Computed values

Yb2FeS4 (Fd-3m) by r2SCAN meta-GGA → formation energy per atom -1.63 eV/atom
Y3RuIn3Sn2 intermetallic (P-62m) by r2SCAN meta-GGA → formation energy per atom -0.67 eV/atom
KAlGeSe3 (P21/m) by r²SCAN+rVV10 → formation energy per atom -0.91 eV/atom
Li3Mn3TiO8 (lithium manganese titanium oxide) (P-1) by r²SCAN+U → formation energy per atom -2.34 eV/atom
Sc3CoZn2 intermetallic (P4/mmm) by r2SCAN meta-GGA → formation energy per atom -0.39 eV/atom
CeAgI4 (cerium silver iodide) (P2/m) by r²SCAN+rVV10 → formation energy per atom -1.13 eV/atom
Ba2AgO2F (R-3m) by r2SCAN meta-GGA → formation energy per atom -2.48 eV/atom
Rh2AuIn4 intermetallic (R-3m) by r2SCAN meta-GGA → formation energy per atom -0.33 eV/atom
Ac4IrBr5 (Immm) by r²SCAN+rVV10 → formation energy per atom -1.76 eV/atom
Yb2Fe3Si5 (ytterbium iron silicide) (P4/mnc) by r2SCAN meta-GGA → formation energy per atom -0.48 eV/atom
CuNiF4 (copper nickel fluoride) (Pc) by r²SCAN+U → formation energy per atom -2.08 eV/atom
Ca2EuSbO6 (Pc) by r2SCAN meta-GGA → formation energy per atom -2.75 eV/atom
K3WF7 (potassium tungsten fluoride) (Cm) by r²SCAN+U → formation energy per atom -2.97 eV/atom
TlMnTeO6 (P312) by r2SCAN meta-GGA → formation energy per atom -1.31 eV/atom
LiPa4O10 (lithium protactinium oxide) (I4/m) by r2SCAN meta-GGA → formation energy per atom -3.74 eV/atom
LaPt2Ga3 intermetallic (Cmcm) by r2SCAN meta-GGA → formation energy per atom -0.86 eV/atom
Ag2AuGeTe4 (I-42m) by r²SCAN+rVV10 → formation energy per atom -0.02 eV/atom
CsUS3 (Pm-3m) by r²SCAN+rVV10 → formation energy per atom -1.67 eV/atom
NaAg2LaCl6 (sodium silver lanthanum chloride) (R-3) by r²SCAN+rVV10 → formation energy per atom -1.77 eV/atom
Sr2Au2Bi intermetallic (Immm) by r²SCAN+rVV10 → formation energy per atom -0.81 eV/atom
AgBiSn2Te4 (P2/m) by r²SCAN+rVV10 → formation energy per atom -0.21 eV/atom
Zr2TiNi2Pd2As4 (Pm) by r2SCAN meta-GGA → formation energy per atom -0.84 eV/atom
TlHgBrF2 (P2_1/m) by r²SCAN+rVV10 → formation energy per atom -1.42 eV/atom
RbKTe5 (Cm) by r²SCAN+rVV10 → formation energy per atom -0.63 eV/atom